Computed values

formula; space group; system; method; remark; substitutional energy [eV]
BaAg2Sb2; Cmme; Sr substituting for Ba, 1 in 6; PET-OMat-S (machine-learned potential); -; 0.35
MnAl12; Im-3; Pb substituting for Mn, 1 in 4; r2SCAN+rVV10; -; 4.85
monoclinic CdS₂Te₂Zn₃; Cm; Ga dopant on a Zn site (site 6 of 6), 1 in 12; MACE-MPA-0+D3(BJ) (machine-learned potential); -; 0.63
MnCu2Ga; P4/mmm; Sn substituting for Ga, 1 in 8; SevenNet-l3i5 (machine-learned potential); -; 0.61
Ta2V2GeSi; P4mm; Sb substituting for Ge, 1 in 4; PBEsol; -; 1.73
AlB₆Cr₄ MAB phase; -; In dopant on an Al site, 1 in 4; MS0; doubtful: it includes the strain energy of another functional's geometry; 2.04
tetragonal Ru₃ScTi₂; P4/mmm; Au dopant on a Ru site (next to 6 Ru and 8 Ti), 1 in 12; mBEEF; doubtful: it includes the strain energy of another functional's geometry; 0.50
orthorhombic Hf₂Si₂TaZr; Fmm2; W dopant on a Hf site, 1 in 12; r2SCAN+SOC; doubtful: it includes the strain energy of another functional's geometry; 1.24
tetragonal Cr₂N₂TiW; P4mm; C dopant on a N site (next to 1 Cr, 1 Ti and 4 W), 1 in 8; r2SCAN; -; 0.74
hexagonal B₃Ru₂; P6₃/mmc; S dopant on a B site (6-fold site), 1 in 24; HSE06; -; 2.47
tetragonal AgPt₂Sc; I4/mmm; Ta dopant on a Sc site, 1 in 8; PBEsol; -; 1.21
tetragonal AlPt₂SrTi; I4̄m2; Hg dopant on an Al site, 1 in 5; r2SCAN; -; 1.31